Calculated properties

Within DFT-HSE06, Sr$_{2}$LaTaO$_{6}$ (space group C2/m) (-3% isotropic strain within the (001) plane) is found to have an atomic volume of 14.7 Å³/atom.
Within DFT-HSE06, Ag$_{2}$Sb$_{2}$MnTe$_{6}$ (space group C2/m) is found to have an atomic volume of 28.9 Å³/atom.
Within DFT-PBEsol, TiPtRu$_{2}$Si$_{4}$ (space group Pm) is found to have an atomic volume of 14.1 Å³/atom.
KYHfTiO$_{6}$ (space group F$\bar{4}$3m) was studied in DFT (LDA), where its atomic volume equals 12.1 Å³/atom.
Within DFT-PBEsol, MgHg$_{2}$ZnTe$_{4}$ (space group Pmm2) is found to have an atomic volume of 32.5 Å³/atom.
Y$_{3}$PbC (space group Pm$\bar{3}$m) (-0.8% isotropic strain within the (110) plane) was studied in DFT-r2SCAN, where its atomic volume equals 23.4 Å³/atom.
Sn2BiNbO6 (space group R3) was studied in r2SCAN+rVV10, where its atomic volume equals 17.5 Å³/atom.
Ta11Mo (space group Cmmm) was studied in EAM (force field), where its atomic volume equals 17.8 Å³/atom.